Computed values

* NiPdGaAl (space group P4mm): DFT (r2SCAN) absorption cross section per unit volume of a small sphere in water from 400 to 700 nm 22 μm²/μm³, absorption cross section per unit volume of a small sphere in water from 700 to 1350 nm 7.7 μm²/μm³
* LiMgPtAl (space group F4̄3m): DFT (r2SCAN) absorption cross section per unit volume of a small sphere in water from 400 to 700 nm 46 μm²/μm³, absorption cross section per unit volume of a small sphere in water from 700 to 1350 nm 1.6 μm²/μm³
* Ca₂Rh₃Ir₃B₄ (space group P2/m): DFT (r2SCAN) absorption cross section per unit volume of a small sphere in water from 400 to 700 nm 15 μm²/μm³, absorption cross section per unit volume of a small sphere in water from 700 to 1350 nm 7.2 μm²/μm³
* PdTi₆S₁₂ (space group C2/m): DFT (r2SCAN) absorption cross section per unit volume of a small sphere in water from 400 to 700 nm 16 μm²/μm³, absorption cross section per unit volume of a small sphere in water from 700 to 1350 nm 6.1 μm²/μm³
* La₂Rh₄Ge₃Sb (space group P4̄m2): DFT (r2SCAN) absorption cross section per unit volume of a small sphere in water from 400 to 700 nm 19 μm²/μm³, absorption cross section per unit volume of a small sphere in water from 700 to 1350 nm 6.3 μm²/μm³
* Ho₂Mo₃Si₄ (space group P2₁/c): DFT (r2SCAN) absorption cross section per unit volume of a small sphere in water from 400 to 700 nm 12 μm²/μm³, absorption cross section per unit volume of a small sphere in water from 700 to 1350 nm 4.9 μm²/μm³
* Cu3Ag (space group P4/nmm): DFT (r2SCAN) absorption cross section per unit volume of a small sphere in water from 400 to 700 nm 29 μm²/μm³, absorption cross section per unit volume of a small sphere in water from 700 to 1350 nm 1.1 μm²/μm³
* Nd2Ni2Cd (space group P4/mbm): DFT (r2SCAN) absorption cross section per unit volume of a small sphere in water from 400 to 700 nm 17 μm²/μm³, absorption cross section per unit volume of a small sphere in water from 700 to 1350 nm 4.7 μm²/μm³
* Sr₂CuAgN (space group P4/mmm): DFT (r2SCAN) absorption cross section per unit volume of a small sphere in water from 400 to 700 nm 21 μm²/μm³, absorption cross section per unit volume of a small sphere in water from 700 to 1350 nm 12 μm²/μm³
* La₂Mg₃Sn₂ (space group C2/m): DFT (r2SCAN) absorption cross section per unit volume of a small sphere in water from 400 to 700 nm 15 μm²/μm³, absorption cross section per unit volume of a small sphere in water from 700 to 1350 nm 4.5 μm²/μm³
* Sc₂MgIn₅ (space group Amm2): DFT (r2SCAN) absorption cross section per unit volume of a small sphere in water from 400 to 700 nm 13 μm²/μm³, absorption cross section per unit volume of a small sphere in water from 700 to 1350 nm 3.5 μm²/μm³
* Zr₃Ni₂RhZn₃ (space group P6̄2m): DFT (r2SCAN) absorption cross section per unit volume of a small sphere in water from 400 to 700 nm 12 μm²/μm³, absorption cross section per unit volume of a small sphere in water from 700 to 1350 nm 7.2 μm²/μm³
* Sc₅Sb₄Te (space group I4/m): r2SCAN+rVV10 absorption cross section per unit volume of a small sphere in water from 400 to 700 nm 12 μm²/μm³, absorption cross section per unit volume of a small sphere in water from 700 to 1350 nm 5.6 μm²/μm³
* C₁₄H₁₆AuS₆ (space group P1̄): r2SCAN+rVV10 absorption cross section per unit volume of a small sphere in water from 400 to 700 nm 0.83 μm²/μm³, absorption cross section per unit volume of a small sphere in water from 700 to 1350 nm 4.0 μm²/μm³
* Ti3CrMn4 (space group P4/mmm): DFT (r2SCAN) absorption cross section per unit volume of a small sphere in water from 400 to 700 nm 13 μm²/μm³, absorption cross section per unit volume of a small sphere in water from 700 to 1350 nm 5.7 μm²/μm³
* Ba2Ag6ZnSn (space group R-3m): DFT (r2SCAN) absorption cross section per unit volume of a small sphere in water from 400 to 700 nm 28 μm²/μm³, absorption cross section per unit volume of a small sphere in water from 700 to 1350 nm 5.8 μm²/μm³
* NiAuZn4 (space group C2/m): DFT (r2SCAN) absorption cross section per unit volume of a small sphere in water from 400 to 700 nm 14 μm²/μm³, absorption cross section per unit volume of a small sphere in water from 700 to 1350 nm 4.6 μm²/μm³
* NbNi₄ (space group Imma): DFT (r2SCAN) absorption cross section per unit volume of a small sphere in water from 400 to 700 nm 8.4 μm²/μm³, absorption cross section per unit volume of a small sphere in water from 700 to 1350 nm 2.5 μm²/μm³
* NbRuSi (space group Ima2): DFT (r2SCAN) absorption cross section per unit volume of a small sphere in water from 400 to 700 nm 9.4 μm²/μm³, absorption cross section per unit volume of a small sphere in water from 700 to 1350 nm 3.8 μm²/μm³
* LaPd₈P₂ (space group C2/m): DFT (r2SCAN) absorption cross section per unit volume of a small sphere in water from 400 to 700 nm 17 μm²/μm³, absorption cross section per unit volume of a small sphere in water from 700 to 1350 nm 4.9 μm²/μm³
* Y₂CuGa (space group P4/mmm): DFT (r2SCAN) absorption cross section per unit volume of a small sphere in water from 400 to 700 nm 16 μm²/μm³, absorption cross section per unit volume of a small sphere in water from 700 to 1350 nm 6.7 μm²/μm³
* Y₄SiTe₂Se (space group P2/m): r2SCAN+rVV10 absorption cross section per unit volume of a small sphere in water from 400 to 700 nm 16 μm²/μm³, absorption cross section per unit volume of a small sphere in water from 700 to 1350 nm 13 μm²/μm³
* SrCaAg (space group I4mm): DFT (r2SCAN) absorption cross section per unit volume of a small sphere in water from 400 to 700 nm 60 μm²/μm³, absorption cross section per unit volume of a small sphere in water from 700 to 1350 nm 6.0 μm²/μm³
* Ta2Cu (space group I4/mcm): DFT (r2SCAN) absorption cross section per unit volume of a small sphere in water from 400 to 700 nm 14 μm²/μm³, absorption cross section per unit volume of a small sphere in water from 700 to 1350 nm 4.3 μm²/μm³
* Pd₂Pt₄Au (space group C2/m): DFT (r2SCAN) absorption cross section per unit volume of a small sphere in water from 400 to 700 nm 13 μm²/μm³, absorption cross section per unit volume of a small sphere in water from 700 to 1350 nm 2.1 μm²/μm³
* FeCuAl₂ (space group P4/mmm): DFT (r2SCAN) absorption cross section per unit volume of a small sphere in water from 400 to 700 nm 14 μm²/μm³, absorption cross section per unit volume of a small sphere in water from 700 to 1350 nm 4.6 μm²/μm³
* Ca₂PdPt₄Si₃ (space group P4̄m2): DFT (r2SCAN) absorption cross section per unit volume of a small sphere in water from 400 to 700 nm 23 μm²/μm³, absorption cross section per unit volume of a small sphere in water from 700 to 1350 nm 6.2 μm²/μm³
* LaRh₆As₄ (space group P6̄m2): DFT (r2SCAN) absorption cross section per unit volume of a small sphere in water from 400 to 700 nm 12 μm²/μm³, absorption cross section per unit volume of a small sphere in water from 700 to 1350 nm 4.5 μm²/μm³
* Mo₂Ga₂Al₇ (space group C2/m): DFT (r2SCAN) absorption cross section per unit volume of a small sphere in water from 400 to 700 nm 8.5 μm²/μm³, absorption cross section per unit volume of a small sphere in water from 700 to 1350 nm 3.8 μm²/μm³
* Pt₂As (space group C2/m): DFT (r2SCAN) absorption cross section per unit volume of a small sphere in water from 400 to 700 nm 13 μm²/μm³, absorption cross section per unit volume of a small sphere in water from 700 to 1350 nm 4.1 μm²/μm³
* CaMgAl₃ (space group I4̄m2): DFT (r2SCAN) absorption cross section per unit volume of a small sphere in water from 400 to 700 nm 9.6 μm²/μm³, absorption cross section per unit volume of a small sphere in water from 700 to 1350 nm 4.8 μm²/μm³
* Ba₂MgAg₄Ge₃ (space group P4̄m2): DFT (r2SCAN) absorption cross section per unit volume of a small sphere in water from 400 to 700 nm 24 μm²/μm³, absorption cross section per unit volume of a small sphere in water from 700 to 1350 nm 6.9 μm²/μm³